At the r2SCAN+U+rVV10 level, Na2MnNpCl8 (P2/m, #10) shows an electron density of states mass of 8.6 m_e, an effective density of conduction states at 300 K of 6.3e+20 per cm³, a distance to the next conduction band of its spin of 0.00 eV, a distance to the conduction bottom of the other spin of 0.57 eV, a hole mass of 1.9 m_e and a hole density of states mass of 2.7 m_e.
At the r²SCAN level, LiBaF4 (P-1, #2) shows an electron density of states mass of 8.2 m_e, an effective density of conduction states at 300 K of 5.9e+20 per cm³, a distance to the next conduction band of its spin of 0.07 eV, a hole mass of 16 m_e, a hole density of states mass of 17 m_e and an effective density of valence states at 300 K of 1.8e+21 per cm³.
At the r2SCAN+rVV10 level, Rb2AgCmBr6 (Fm-3m, #225) shows an electron density of states mass of 21 m_e, an effective density of conduction states at 300 K of 2.3e+21 per cm³, a distance to the next conduction band of its spin of 0.12 eV, a hole mass of 0.63 m_e, a hole density of states mass of 2.0 m_e and an effective density of valence states at 300 K of 7.1e+19 per cm³.
At the r²SCAN level, SmTbO2Se (P3m1, #156) shows an electron density of states mass of 0.99 m_e, an effective density of conduction states at 300 K of 2.5e+19 per cm³, a distance to the next conduction band of 2.11 eV, a hole mass of 0.81 m_e, a hole density of states mass of 1.9 m_e and an effective density of valence states at 300 K of 6.8e+19 per cm³.